According to r2SCAN+rVV10, YSnTe3 in C2/m has a C46 of -4.3 GPa.
According to r2SCAN, tetragonal Mn₅Ti₄V in P4/mmm, #123 has a ρ × λ (worst axis) of 22.4 ×10⁻¹⁶ Ω m² and a current spin polarisation P of -40 %.
At the r2SCAN level, tetragonal Ni₅PZr in P4/mmm, #123 shows an avg. Bader charge (Zr) of 1.59 e, an avg. Bader charge (Ni) of -0.24 e and an avg. Bader charge (P) of -0.39 e.
At the r2SCAN level, MgHfRhPt in F-43m shows a ⟨V_Bader⟩(Mg) of 5.2 Å³, a ⟨V_Bader⟩(Hf) of 12.7 Å³, a ⟨V_Bader⟩(Rh) of 22.0 Å³ and a ⟨V_Bader⟩(Pt) of 25.8 Å³.
At the r2SCAN level, cubic AgCaPdSn in F-43m, #216 shows a shear modulus of 20.0 GPa, an elastic modulus of 55.4 GPa, a lateral contraction ratio ν of 0.38, a crystallographic density Dx of 7.68 g/cm³, a bulk modulus (K) of 78.2 GPa and an A^U of 0.14.
At the r2SCAN + spin-orbit coupling level, monoclinic Cs₂Se₃Sn in C2/m, #12 shows a valence-band spin-splitting energy of 0.00 meV, a k-linear spin-splitting coefficient of the valence band of 0.00 eV Å, an energy separation of the spin-split conduction bands of 0.00 meV and a conduction-band spin-splitting coefficient α of 0.00 eV Å.
According to r2SCAN, orthorhombic Ru₄ScZr₃ in Pmmm, #47 has an avg. Bader charge (Sc) of 1.54 e, an avg. Bader charge (Zr) of 1.55 e and an avg. Bader charge (Ru) of -1.55 e.
At the r2SCAN level, SrCaPd2 in P4/mmm shows a number of electrons in occupied 4d states per Pd atom of 9.7 and a DOS-weighted average of E − EF over occupied Pd 4d states of -2.44 eV.
According to r2SCAN+U, monoclinic CuFeO₈P₂ in P2₁/m, #11 has a conduction-band effective mass of 1.10 m₀.
According to r2SCAN, cubic Cd₄F₁₂Li₃Rb in Im-3, #204 has a number of electrons in occupied 4p states per Rb atom of 6.0, an occupied Rb 4p band center relative to the valence band maximum of -7.72 eV, a number of electrons in occupied 4d states per Cd atom of 9.9, an occupied Cd 4d band center relative to the valence band maximum of -4.97 eV, a number of electrons in occupied 2p states per F atom of 5.8 and an occupied F 2p band center relative to the valence band maximum of -1.83 eV.
According to r2SCAN, hexagonal F₆Fr₂Th in P-62m, #189 has a V/N of 20.3 A^3/atom.
According to r2SCAN, tetragonal Ba₃Mg₂ in P4/mmm, #123 (remark: metallic, and in good metals electrons carry most of the heat) has a bulk-to-shear modulus ratio of 1.45, a longitudinal sound velocity vL of 2.80 km/s, a speed of sound (transverse waves) of 1.68 km/s, a vm of 1.85 km/s, a ΘD of 153 K and a minimum phonon thermal conductivity of 0.26 W/m·K.
At the r2SCAN+U level, ZnMn2O4 in I41/amd shows a main component Vzz of the EFG tensor at Zn of -1.15 ×10²¹ V/m², an electric field gradient asymmetry η at the zinc nucleus of 0.30, an absolute value of the nuclear quadrupole coupling constant of zinc of 3.41 MHz, a highest nuclear quadrupole resonance frequency of zinc of 1.00 MHz, a main component Vzz of the EFG tensor at Mn of 1.71 ×10²¹ V/m² and an electric field gradient asymmetry η at the manganese nucleus of 0.34.
At the r2SCAN+rVV10 level, monoclinic C₆H₁₂N₄O₆ in P2₁/c, #14 shows a number of electrons in occupied 2p states per C atom of 2.1, an occupied C 2p band center relative to the valence band maximum of -5.29 eV, a number of electrons in occupied 1s states per H atom of 0.5, an occupied H 1s band center relative to the valence band maximum of -6.92 eV, a number of electrons in occupied 2p states per O atom of 4.7 and an occupied O 2p band center relative to the valence band maximum of -3.23 eV.
At the r2SCAN level, tetragonal CuInZr₂ in P4/mmm, #123 shows a σ_abs/V for a small spherical nanoparticle in water at λ = 400–700 nm of 18 μm²/μm³ and a σ_abs/V for a small spherical nanoparticle in water at λ = 700–1350 nm of 5.3 μm²/μm³.
According to r2SCAN, orthorhombic FSY in Pnma, #62 has a me* along c of 1.1 m₀, an electron effective mass along the b axis of 1.9 m₀ and a me* along a of 26 m₀.
According to r2SCAN, monoclinic Ge₂NiZr₂ in C2/m, #12 has a calculated bandgap of 0.00 eV.
According to r2SCAN, monoclinic TiVZn in P2₁/m, #11 has a formation enthalpy of -0.13 eV/atom.
According to r2SCAN, tetragonal LaTiZr in P4/nmm, #129 has an avg. Bader charge (La) of 0.22 e, an avg. Bader charge (Zr) of -0.27 e and an avg. Bader charge (Ti) of 0.05 e.
At the r2SCAN level, rhombohedral Sc₄SnZn₃ in R-3m, #166 shows a ⟨V_Bader⟩(Sc) of 12.5 Å³, a ⟨V_Bader⟩(Zn) of 24.0 Å³ and a ⟨V_Bader⟩(Sn) of 33.4 Å³.
At the r2SCAN level, cubic FeGeNiRu in F-43m, #216 shows an unscreened free-carrier plasma energy ħω_p of 5.02 eV, an energy of the lowest plasmon mode of 19.79 eV, an αs (opaque sample) of 46 %, a luminous transmittance T_lum for a 10 nm thin film of 17 % and a mean interband ε″ (800–2500 nm) of 16.
According to HSE06, triclinic C₃₀H₂₈N₂O₄S₄ in P-1, #2 has a calculated bandgap of 1.79 eV.
At the r2SCAN level, orthorhombic KNp₂RhS₄ in Cmcm, #63 shows a V/N of 23.4 A^3/atom.
At the r2SCAN+rVV10 level, orthorhombic C₁₀H₄ClNO₂S₂ in Pnma, #62 shows a minimum C–H interatomic distance of 1.08 Å, a minimum C–O interatomic distance of 1.22 Å, a minimum C–N interatomic distance of 1.33 Å, a minimum C–C interatomic distance of 1.39 Å, a minimum N–S interatomic distance of 1.60 Å and a minimum C–S interatomic distance of 1.67 Å.
At the r2SCAN level, monoclinic Li₂Pb₃PuS₆ in C2/m, #12 shows a modulus of the Pu atomic spin moment with SO coupling of 3.86 μ_B.
According to r2SCAN, rhombohedral CuGa₂Sr in R-3m, #166 has a shear modulus of 32.8 GPa, an elastic modulus of 82.7 GPa, a lateral contraction ratio ν of 0.26, a crystallographic density Dx of 5.52 g/cm³, a bulk modulus (K) of 56.4 GPa and an A^U of 1.5.
At the r2SCAN+U shifted to the HSE06 gap level, monoclinic CoO₅PaSr in C2/c, #15 shows a zero-frequency electronic refractive index of 1.99, an electronic contribution to the dielectric constant of 3.95, a refractive index n (λ = 589 nm) of 2.06, an optical birefringence (λ → ∞) of 0.077, a birefringence value (Δn) at λ = 589 nm of 0.084 and a V-number of 18.
At the r2SCAN level, CaLa12Ni6 in Im-3 shows a formation enthalpy of -0.18 eV/atom.
According to r2SCAN, monoclinic Bi₂O₅Ru in P2₁/c, #14 has a C44 of 36.1 GPa, a C55 of 17.8 GPa, a C66 of 41.2 GPa, a C15 of 1.7 GPa, a C25 of -0.2 GPa and a C35 of -6.1 GPa.
At the r2SCAN+rVV10 level, triclinic Br₆HTcTl in P1, #1 shows a ⟨V_Bader⟩(Tl) of 31.7 Å³, a ⟨V_Bader⟩(Tc) of 13.9 Å³, a ⟨V_Bader⟩(H) of 3.5 Å³ and a ⟨V_Bader⟩(Br) of 34.3 Å³.
At the r2SCAN level, tetragonal Pt₂Ru in I4/mmm, #139 shows a real part of the dielectric function at 633 nm of -27 and an imaginary dielectric function ε2(633 nm) of 31.
According to r2SCAN, cubic InSe₈V₄ in F-43m, #216 has a width of the fully spin-polarized energy window below the VBM of 0.51 eV and a fully spin-polarised energy range at the bottom of the conduction band of 0.09 eV.